{"formula": "Na3SrNb4O12", "sg": "#167", "xc": "DFT-r2SCAN", "D_calc [g/cm³]": 4.86, "signed distance to the hull of all other phases (positive above) [meV/atom]": 12, "cohesive energy per atom [eV per atom]": 6.09, "electronic density of states at the Fermi level N(EF) [per eV per atom]": 0.16}
{"formula": "Sr7Pd5Pt12", "sg": "#215", "xc": "DFT-r2SCAN", "D_calc [g/cm³]": 12.36, "signed distance to the hull of all other phases (positive above) [meV/atom]": 27, "cohesive energy per atom [eV per atom]": 5.01, "electronic density of states at the Fermi level N(EF) [per eV per atom]": 0.46}
{"formula": "CsInF3", "sg": "Fm-3m", "xc": "r2SCAN+rVV10", "D_calc [g/cm³]": 5.01, "signed distance to the hull of all other phases (positive above) [meV/atom]": 51, "cohesive energy per atom [eV per atom]": 3.98}
{"formula": "Ta2CuN", "sg": "P63/mmc", "xc": "DFT-r2SCAN", "D_calc [g/cm³]": 13.58, "signed distance to the hull of all other phases (positive above) [meV/atom]": 315, "cohesive energy per atom [eV per atom]": 6.61, "electronic density of states at the Fermi level N(EF) [per eV per atom]": 0.39}
{"formula": "NaCa3SbO6", "sg": "#167", "xc": "DFT-r2SCAN", "D_calc [g/cm³]": 4.20, "signed distance to the hull of all other phases (positive above) [meV/atom]": -3, "cohesive energy per atom [eV per atom]": 5.06}
{"formula": "Na2Mo7N12", "sg": "#8", "xc": "DFT-r2SCAN", "D_calc [g/cm³]": 6.10, "signed distance to the hull of all other phases (positive above) [meV/atom]": 114, "cohesive energy per atom [eV per atom]": 5.12, "electronic density of states at the Fermi level N(EF) [per eV per atom]": 0.32}
{"formula": "Cu31AuO48", "sg": "#146", "xc": "r2SCAN+U", "D_calc [g/cm³]": 6.39, "signed distance to the hull of all other phases (positive above) [meV/atom]": 175}
{"formula": "ZnNi9O10", "sg": "P-1", "xc": "DFT-HSE06", "D_calc [g/cm³]": 6.83, "signed distance to the hull of all other phases (positive above) [meV/atom]": 16}
{"formula": "Ag4Cd2Al3", "sg": "#160", "xc": "DFT-PBEsol", "D_calc [g/cm³]": 7.96, "signed distance to the hull of all other phases (positive above) [meV/atom]": 26, "electronic density of states at the Fermi level N(EF) [per eV per atom]": 0.20}
{"formula": "Fe4AlB4", "sg": "Immm", "xc": "DFT-r2SCAN", "D_calc [g/cm³]": 6.28, "signed distance to the hull of all other phases (positive above) [meV/atom]": 5, "cohesive energy per atom [eV per atom]": 5.51, "electronic density of states at the Fermi level N(EF) [per eV per atom]": 0.38}
{"formula": "Li4Ta4O9", "sg": "P-31m", "xc": "DFT-r2SCAN", "D_calc [g/cm³]": 8.76, "signed distance to the hull of all other phases (positive above) [meV/atom]": 45, "cohesive energy per atom [eV per atom]": 6.37}
{"formula": "V2WRu", "sg": "#225", "xc": "DFT-PBEsol", "D_calc [g/cm³]": 11.80, "signed distance to the hull of all other phases (positive above) [meV/atom]": 34, "electronic density of states at the Fermi level N(EF) [per eV per atom]": 0.44}
{"formula": "Mg2InN", "sg": "#194", "xc": "DFT-r2SCAN", "D_calc [g/cm³]": 4.35, "cohesive energy per atom [eV per atom]": 3.21, "electronic density of states at the Fermi level N(EF) [per eV per atom]": 0.192}
{"formula": "La3CTe", "sg": "#62", "xc": "DFT-PBEsol", "D_calc [g/cm³]": 7.05, "signed distance to the hull of all other phases (positive above) [meV/atom]": 8, "electronic density of states at the Fermi level N(EF) [per eV per atom]": 1.03}
{"formula": "NaLaCo2O5", "sg": "#11", "xc": "r2SCAN+U", "D_calc [g/cm³]": 5.91, "signed distance to the hull of all other phases (positive above) [meV/atom]": 30}
{"formula": "Li3TlTiSe4", "sg": "#62", "xc": "r2SCAN+rVV10", "D_calc [g/cm³]": 4.23, "signed distance to the hull of all other phases (positive above) [meV/atom]": 38, "cohesive energy per atom [eV per atom]": 3.73}